{"compound": "ordered Ga₀.₅Al₀.₅N", "system": "(112̄0) surface slab, about 8 Å thick, with Y for the outermost Al", "method": "DFT (PBEsol)", "EA [eV]": 2.00}
{"compound": "Ta₂PdSe₆", "space_group": "C2/m", "system": "two-dimensional crystal, 2 layers", "method": "DFT (PBE)", "electronic DOS g(E_F) [states/eV per atom]": 0.187}
{"compound": "Li₂CuAlAs₂ (112̄0)", "space_group": "R3m", "system": "8.3 Å film", "method": "PW91", "ionization energy [eV]": 3.91}
{"compound": "ordered GaAs₀.₈Sb₀.₂", "space_group": "Cm", "system": "neutral vacancy on the As sublattice (site 4 of 4), 30-atom cell, from the pure elements", "method": "DFT (r2SCAN)", "remark": "doubtful", "ΔE_f [eV]": 3.34}
{"compound": "Al2PAs", "space_group": "P-4m2", "system": "neutral P-on-Al antisite, 32-atom cell", "method": "HSE03", "calculated width of the largest electronic gap close to E_F [eV]": 0.880, "calculated HOMO-LUMO energy gap ΔE_HL [eV]": 0.273}
{"compound": "ordered TaWSe₂.₅Te₁.₅", "space_group": "P3m1", "system": "As substituting for Se (site 2 of 5), 1 in 15", "method": "r2SCAN+rVV10", "remark": "doubtful", "density of states N(E) averaged over approximately E_F ± 0.4 eV [states/eV per atom]": 0.447}
{"compound": "Mg₂CdO₃ (110)", "space_group": "I4/mmm", "system": "4.4 Å film", "method": "PBE0@PBE", "EA [eV]": 2.58}
{"compound": "TaWMoN₃", "space_group": "R3", "method": "DFT (r2SCAN)", "density of states N(E) averaged over approximately E_F ± 0.4 eV [states/eV per atom]": 0.472}